Calculated properties

According to HSEsol, an Ir-for-Ca substitution (Ir_Ca) (10-fold site) in orthorhombic Ca3SiO in Imma (substitution level 1/18) has a computed E_gap (HOMO-LUMO) of 0.000 eV. At the DFT (PBEsol) level, a Sc-for-Zn substitution (Sc_Zn) in chalcopyrite zinc tin arsenide (substitution level 1/8) shows a computed E_gap (HOMO-LUMO) of 0.000 eV. At the DFT-LDA level, a neutral Te-on-Y antisite defect (Te_Y) in rhombohedral Y3In3ZrTe8 in R-3m (30-atom supercell) shows a computed E_gap (HOMO-LUMO) of 0.000 eV. According to r2SCAN meta-GGA, a Re-for-W substitution (Re_W) in ReO3-type tungsten(VI) oxide (11.1% Re doping) has a computed E_gap (HOMO-LUMO) of 0.000 eV. At the SOGGA level, a Li-for-Cd substitution (Li_Cd) in rhombohedral CdHgSeTe in R3m (14.3% Li doping) shows a computed E_gap (HOMO-LUMO) of 0.000 eV. According to r2SCAN+SOC, a Ge-for-Sb substitution (Ge_Sb) (site 1 of 3) in tetragonal In2Ga3AlSb6 in P-4m2 (substitution level 1/12) has a computed E_gap (HOMO-LUMO) of 0.000 eV. According to HSE06+D3(BJ), trigonal BiSb23Te24 in P3m1 (remark: doubtful: the k-points may have missed a band edge, or a crossing of bands) has a computed E_gap (HOMO-LUMO) of 0.053 eV. At the r2SCAN meta-GGA level, a neutral vacant Nb site (Va_Nb) in tetragonal Nb2Co2GaBi in I-42d (24-atom supercell) (remark: doubtful) shows a computed E_gap (HOMO-LUMO) of 0.000 eV. At the HSE06 hybrid DFT level, rhombohedral Sb4Te3 in R-3m (remark: doubtful: the k-points may have missed a band edge, or a crossing of bands) shows a computed E_gap (HOMO-LUMO) of 0.052 eV. At the DD-r2SCANH level, In substituting for Si (site 6 of 8) in GeSi11 in Fmm2 (1 in 33) shows a computed E_gap (HOMO-LUMO) of 0.000 eV. At the HSE06 hybrid DFT level, tetragonal Rb5CoTeO2 in P4/mmm shows a computed E_gap (HOMO-LUMO) of 1.869 eV and a largest local magnetic moment (spin contribution) of 1.939 Bohr magnetons. According to HSE06 hybrid DFT, a Bi-for-Se substitution (Bi_Se) (next to 3 Cd and 1 Zn) in monoclinic Cd3Zn5S5Se3 in Pm (substitution level 1/6) has a computed E_gap (HOMO-LUMO) of 0.000 eV. According to SOGGA, a Ge-for-N substitution (Ge_N) (site 3 of 3) in monoclinic Y2C3N6 in C2/m (substitution level 1/18) has a computed E_gap (HOMO-LUMO) of 0.532 eV. According to optB88-vdW, Si substituting for Sb (site 2 of 3) in SbS in P-3m1 (1 in 24) has a computed E_gap (HOMO-LUMO) of 0.000 eV. According to HISS, a neutral vacant Au site (Va_Au) in rhombohedral Sr4AuN2I in R-3m (32-atom supercell) (remark: doubtful) has a computed E_gap (HOMO-LUMO) of 0.292 eV. According to DSH, a Ge-for-As substitution (Ge_As) (site 3 of 4) in rhombohedral InAl4PAs4 in R3m (substitution level 1/16) has a computed E_gap (HOMO-LUMO) of 0.000 eV. According to MS-PBEl, a Bi-for-Se substitution (Bi_Se) in a sheet of ZrSeTe (substitution level 1/12) has a computed E_gap (HOMO-LUMO) of 0.000 eV. According to BEEF-vdW, a Sn-for-Ta substitution (Sn_Ta) in triple perovskite barium cobalt tantalate (substitution level 1/4) has a computed E_gap (HOMO-LUMO) of 0.000 eV. According to rev-vdW-DF2, a neutral Hg-on-Se antisite defect (Hg_Se) (site 4 of 5) in monoclinic Hg3Zn2Se5 in Cm (30-atom supercell) has a computed E_gap (HOMO-LUMO) of 0.040 eV. At the r2SCAN+rVV10 level, a neutral vacant In site (Va_In) (site 4 of 4) in monoclinic In4GaAl3N8 in Pm (32-atom supercell) shows a computed E_gap (HOMO-LUMO) of 0.165 eV. According to r2SCAN+D3(BJ), a neutral O vacancy (5-fold site) in Ba2CuWO6 in I4/mmm (30-atom cell) has a computed E_gap (HOMO-LUMO) of 0.000 eV. According to AM05, orthorhombic Pb2CdTe3 in Immm has a computed E_gap (HOMO-LUMO) of 0.000 eV. According to HSE06 hybrid DFT, an As-for-S substitution (As_S) (next to 4 Zn) in monoclinic Cd2Zn3S5 in Cm (substitution level 1/15) has a computed E_gap (HOMO-LUMO) of 0.000 eV. At the HSE06 hybrid DFT level, a Ga-for-Sn substitution (Ga_Sn) in monoclinic Cu2CdSnS2Se2 in C2 (substitution level 1/4) shows a computed E_gap (HOMO-LUMO) of 0.000 eV.